Calculated properties

Formula, Case, Method, Remark, Thermochemical threshold energy at 0 K [eV]
gas-phase dissociative electron attachment e⁻ + Te(SiMe3)F → Te(SiMe3) + F⁻, -, PBE0-D3(BJ)//ωB97X-D3(BJ), not checked against measurements, 0.10
the gas-phase dissociative ionization e⁻ + FeOBr2 → FeOBr + Br⁺ + 2 e⁻, -, r2SCAN-D4//ωB97X-D3(BJ), not checked against measurements; the double hybrid and the other functionals disagree, 14.20
dissociative electron attachment to gas-phase CF2=CH giving F⁻ + C2HF, "parent molecule: 2,2-difluorovinyl radical", r2SCAN-D4//ωB97X-D3(BJ), not checked against measurements, -0.21
the gas-phase dissociative electron attachment e⁻ + MoSF4 → MoF4 + S⁻, -, PBE0-D3(BJ)//ωB97X-D3(BJ), not checked against measurements, 1.57
the gas-phase ion-pair formation e⁻ + [CuI]2 → CuI⁺ + CuI⁻ + e⁻, -, CCSD(T)//ωB97X-D3(BJ), not checked against measurements, 9.91
gas-phase dissociative electron attachment e⁻ + HNEtMe → CH2NHMe⁻ + CH3, parent molecule: ethylmethylamine, r2SCAN-D4//ωB97X-D3(BJ), not checked against measurements, 3.73
gas-phase ion-pair formation e⁻ + AgMe → Ag⁺ + CH3⁻ + e⁻, -, B2GP-PLYP-D3(BJ)//ωB97X-D3(BJ), not checked against measurements, 9.39
gas-phase dissociative electron attachment e⁻ + Se(OMe) → Se⁻ + OCH3, -, CCSD(T)//ωB97X-D3(BJ), not checked against measurements, 0.42
W(CO)5⁻ formation through loss of neutral NH3 in DEA to gaseous W(CO)5(NH3), -, r2SCAN-D4//ωB97X-D3(BJ), not checked against measurements, -0.94
"dissociative (e,2e) reaction of gas-phase TaFCl2 leading to neutral TaCl2 and the F⁺ ion", -, B2GP-PLYP-D3(BJ)//ωB97X-D3(BJ), not checked against measurements; a ground state's spin is unsure, 23.80
gas-phase ion-pair formation e⁻ + C5Me5H → C9H13⁺ (SMILES CC1=C(C)C(C)=C(C)[CH]1) + CH3⁻ + e⁻, parent molecule: pentamethylcyclopentadiene, PBE0-D3(BJ)//ωB97X-D3(BJ), not checked against measurements; a ground state's spin is unsure, 9.84
"dissociative attachment of a free electron to WH2Cl4 (gas phase, products WHCl4⁻ and H)", -, PBE0-D3(BJ)//ωB97X-D3(BJ), not checked against measurements, -1.10
electron-capture-induced dissociation of vapor-phase In(O2CH) into O2CH and In⁻, -, PBE0-D3(BJ)//ωB97X-D3(BJ), not checked against measurements; an atom's spin-orbit lowering may be too small, 3.92
"dissociative attachment of a free electron to AsFBr2 (gas phase, products AsFBr⁻ and Br)", -, CCSD(T)//ωB97X-D3(BJ), not checked against measurements; a ground state's spin is unsure, 1.06
gas-phase ion-pair formation e⁻ + Si(NMe2)(OMe) → Si(OMe)⁺ + NMe2⁻ + e⁻, -, B2GP-PLYP-D3(BJ)//ωB97X-D3(BJ), not checked against measurements, 9.64
gas-phase dissociative ionization e⁻ + AsCl2(OtBu) → AsCl2⁺ + OtBu + 2 e⁻, -, PBE0-D3(BJ)//ωB97X-D3(BJ), not checked against measurements, 11.65
"dissociative attachment of a free electron to IrHF3 (gas phase, products IrF3⁻ and H)", -, PBE0-D3(BJ)//ωB97X-D3(BJ), not checked against measurements; a ground state's spin is unsure, -0.39
the gas-phase dissociative ionization e⁻ + GaEt2Cl → GaEt2 + Cl⁺ + 2 e⁻, -, PBE0-D3(BJ)//ωB97X-D3(BJ), not checked against measurements, 17.64
gas-phase reaction e + Mo(CO)(NO) → NO⁺ + Mo(CO) + 2e, -, r2SCAN-D4//ωB97X-D3(BJ), not checked against measurements; a ground state's spin is unsure, 12.84
the gas-phase dissociative ionization e⁻ + AlMe(NHMe) → AlMe + NHMe⁺ (rearranged) + 2 e⁻, -, ωB97M-V//ωB97X-D3(BJ), not checked against measurements, 8.45
ion-pair production of F⁻ and the loosely bound complex [SnH2]⁺ from SnH2F by electron impact in the gas phase, -, r2SCAN-D4//ωB97X-D3(BJ), not checked against measurements, 8.59
dissociative electron attachment to gas-phase Ti(GeH3)Cl3 yielding Cl⁻ and Ti(GeH3)Cl2, -, ωB97M-V//ωB97X-D3(BJ), not checked against measurements, 0.48
"dissociative attachment of a free electron to RuO2F2 (gas phase, products RuOF2⁻ and O)", -, ωB97M-V//ωB97X-D3(BJ), "not checked against measurements; unsure, as CCSD(T) disagrees", 0.57
gas-phase dissociative ionization e⁻ + Si(NMe2)3(NEtMe) → Si(NMe2)2(NEtMe)⁺ + NMe2 + 2 e⁻, -, r2SCAN-D4//ωB97X-D3(BJ), not checked against measurements, 8.79
gas-phase dissociative electron attachment e⁻ + TiCl2(OEt) → TiCl(OEt) + Cl⁻, -, ωB97M-V//ωB97X-D3(BJ), not checked against measurements, 1.11
gas-phase ion-pair formation e⁻ + SiEt(OMe)2 → Si(OMe)2⁺ + C2H5⁻ + e⁻, -, B2GP-PLYP-D3(BJ)//ωB97X-D3(BJ), not checked against measurements, 10.27
"gas-phase electron–SnFBr2 collision process yielding the SnFBr⁺ fragment ion, a neutral Br atom and 2 free electrons", -, CCSD(T)//ωB97X-D3(BJ), not checked against measurements, 11.37
dissociative ionization of gaseous C3F3 to CF2⁺ + C2F + 2e⁻ by electron impact, parent molecule: trifluoropropargyl radical, r2SCAN-D4//ωB97X-D3(BJ), not checked against measurements, 15.45
the gas-phase ion-pair formation e⁻ + ClCN → CN⁻ + Cl⁺ + e⁻, parent molecule: cyanogen chloride, ωB97M-V//ωB97X-D3(BJ), not checked against measurements, 13.44
dissociative electron attachment to gas-phase Ru(O)H2 yielding H⁻ and Ru(O)H, -, CCSD(T)//ωB97X-D3(BJ), not checked against measurements; some of this molecule's thresholds have a large triples correction, 2.06
the gas-phase dissociative ionization e⁻ + SiMe2(iPr) → SiMe2 + iPr⁺ + 2 e⁻, -, B2GP-PLYP-D3(BJ)//ωB97X-D3(BJ), not checked against measurements, 9.71
Cl⁻ + Ir channel in DEA to gaseous IrCl, -, ωB97M-V//ωB97X-D3(BJ), not checked against measurements, 0.02